Crystal, Symmetry, System, Method, Remark, Result
cubic ZrCu2Ga, Fm-3m, -1.5% axial strain in the [111] direction, PBEsol, without LO-TO splitting, highest-frequency Γ mode without LO–TO splitting 220 cm^-1
cubic Ba2RhNbO6, Fm-3m, -, PBEsol, -, V/N 13 Å³/atom